DFT results

Task: estimate the r2SCAN+D3(BJ)-ATM result for Nb2Mo2O11 [R-3m] (on the lattice of V2Mo2O11).
Answer: average electron effective mass 0.65 m0